Calculated properties

TiCrPt2O6 [No. 6] by r²SCAN+U → density 8.98 g cm⁻³, energy above the lowest-energy combination of other phases 43 meV per atom, total density of states (TDOS) at EF 0.11 per eV per atom
FeO3 [No. 23], (110) facet by r²SCAN+U → VBM depth below vacuum 7.44 eV
Mn2V2C3 [No. 166], (10-17) facet by r2SCAN meta-GGA → vacuum work function 4.29 eV
GeWTe3 [No. 1] by r²SCAN+rVV10 → ΔHf -0.07 eV per atom
P4S10 [No. 2] by r²SCAN+rVV10 → cell volume per atom 25.0 Å3/atom
TaMg2N3 [No. 70] by r²SCANh → net magnetization 0.00 μ_B/atom
Al2Na2K3RbH12 [No. 129] by r2SCAN meta-GGA → net magnetization 0.00 μ_B/atom
Ru2Li2B3 [No. 139] by r2SCAN meta-GGA → ΔHf 0.08 eV per atom